Within LAK on r2SCAN geometries, a Ga atom (bonded to 6 O; 3.67 Å from the defect) at an O vacancy holding one H (charge +1; as H on metal; the missing O was bonded to 4 In; nearest metals In at 2.0 Å, In at 2.3 Å, In at 2.6 Å, In at 2.7 Å and Ga at 3.4 Å) in amorphous In-Ga-Zn-O (In:Ga:Zn = 10:1:1) (remark: such values missed their lab check; a learned potential made the glass; the sign means little, as η is near 1) is found to have a quadrupole coupling C_Q of ⁷¹Ga of 13.0 MHz. Within DFT-r2SCAN, a Ga atom (bonded to 4 O; to 5 O without the defect; 2.75 Å from the defect) at an O vacancy holding one H (charge -1; as H on metal; the missing O was bonded to 1 In, 1 Ga and 2 Zn; nearest metals Ga at 1.2 Å, Ga at 1.7 Å, Ga at 2.8 Å, Zn at 3.0 Å and In at 3.3 Å) in a-InGaZnO4 cooled at a rate of 3 × 10¹² K/s (remark: such values missed their lab check; a learned potential made the glass; it may ionize in a larger cell; metals trap two of the electrons, and in HSE06 such forms are almost never as stable as charge +1) is found to have a quadrupole coupling C_Q of ⁷¹Ga of 14.2 MHz and a field-gradient asymmetry η of 0.33. Within HSE06 on r2SCAN geometries, a Ga atom (bonded to 4 O; 2.39 Å from the defect) at interstitial H (charge -1; as H on metal; nearest metals Ga at 1.6 Å, Ga at 2.4 Å, Zn at 2.4 Å, Ga at 2.8 Å and Zn at 2.9 Å) in amorphous In-Ga-Zn oxide (In:Ga:Zn = 1:3:2) (remark: such values missed their lab check; a learned potential made the glass; usually not the lowest form at this charge; includes a lasting rearrangement of the glass) is found to have a quadrupole coupling C_Q of ⁷¹Ga of 22.5 MHz. A Ga atom (bonded to 5 O; 2.33 Å from the defect) at an O vacancy holding one H (charge +1; as H on metal; the missing O was bonded to 3 Ga; nearest metals Ga at 1.9 Å, Ga at 2.3 Å, Ga at 2.3 Å, Zn at 2.5 Å and Ga at 3.4 Å) in amorphous In-Ga-Zn-O (In:Ga:Zn = 1:2:1) was studied in DFT-r2SCAN (remark: such values missed their lab check; a learned potential made the glass), where its quadrupole coupling C_Q of ⁷¹Ga equals -15.9 MHz and its field-gradient asymmetry η equals 0.83.